Computed values

Within HSE06, on the structure from r2SCAN+U, monoclinic O6V2Zr in No. 8 is found to have a high-frequency dielectric constant of 5.26.

Within DFT-r2SCAN, tetragonal CCr2LaSi2 in No. 123 is found to have a maximum on-site magnetic moment of 1.54 Bohr magnetons, a spontaneous magnetization of 0.00 T, an absolute DOS spin polarization at E_F of 0.00 % and an energy gain of the FM state over the most stable alternative spin configuration of -11 meV per magnetic atom.

YHf3Ir2 in Pmc21 was studied in DFT-r2SCAN, where its D_calc equals 13.36 g/cc, its energy above the lowest-energy combination of other phases equals 22 meV per atom, its atomisation energy per atom equals 7.05 eV/atom and its DOS at E_F equals 0.80 per eV per atom.

orthorhombic HfS3Sn in No. 62 was studied in HSE06+D3, where its calculated lowest direct bandgap equals 1.42 eV, its D_calc equals 5.82 g/cc and its energy above the lowest-energy combination of other phases equals -6 meV per atom. In experiments on it, the density is 5.578 g/cm³ (orthorhombic, calculated from X-ray cell).

Within DFT-r2SCAN, NbPd2 in Immm is found to have a transport spin polarisation P_t (negative for minority spin) of 0.00 %, a ħω_p (minimum over directions) of 4.47 eV, a ħω_p (largest principal component) of 7.07 eV, a product of bulk resistivity and electron mean free path of 8.5 10⁻¹⁶ Ω m², a ρ_0λ along the optimal transport axis of 6.1 10⁻¹⁶ Ω m² and a worst-axis ρλ product of 15.6 10⁻¹⁶ Ω m².

monoclinic LuO4Y in No. 8 was studied in DFT-HSE06, where its calculated E_g equals 5.85 eV.

Sn2Te3 in P4/nmm was studied in r2SCAN+rVV10, where its compression modulus equals 46 GPa.

tetragonal Ga2GeTe in No. 122 was studied in AMSET without the carriers' screening of phonons (r2SCAN's bands fitted to HSE06's, with spin-orbit coupling), where its n-type Seebeck coefficient S (10¹⁹ cm⁻³, 900 K, AMSET) equals -301 μV/K, its Fröhlich scattering rate for electrons in the pristine material at 900 K equals 27.2 per ps, its polar optical phonon (POP) fraction of intrinsic electron scattering at 900 K equals 71 % and its electrical conductivity at an electron concentration of 10¹⁹ cm⁻³ and 900 K (AMSET) equals 362 S/cm.

Within G0W0 from r2SCAN, tetragonal GeIn2MgN4 in No. 121 is found to have an offset of the lowest direct bandgap above the fundamental bandgap in one-shot GW before excitonic corrections of 0.00 eV.

Within DFT-HSE06, zinc-blende Ge0.5Si0.5 (temperature: 800) is found to have a phonon thermal conductivity in the direction of highest conductivity at 800 K from HSE06 Boltzmann transport calculations of 45.81 W/m-K, an average isotopically pure lattice thermal conductivity at 800 K (BTE, HSE06) of 52.26 W/m-K, a relative contribution of four-phonon processes to the scattering of heat-carrying modes at 800 K, from the Boltzmann transport equation with HSE06 of 31.3 %, a κ-weighted median phonon MFP (HSE06, BTE, 800 K) of 235.0 nm, a κ_lat (a axis, 800 K, HSE06 BTE) of 45.81 W/m-K and a b-axis lattice thermal conductivity at 800 K (HSE06, phonon BTE) of 45.81 W/m-K.

orthorhombic Al3Co4Ge in No. 47 was studied in DFT-r2SCAN, where its chroma C* equals 1, its lightness in CIE L*a*b* colour space equals 73, its colour coordinate a* equals -1, its b* equals 1, its minimum ħω_p over polarizations equals 3.01 eV and its intermediate principal plasma energy normalized to the largest equals 0.94.

Within DFT-HSE06, monoclinic GaNaP in No. 12 is found to have a calculated lowest direct bandgap of 1.42 eV.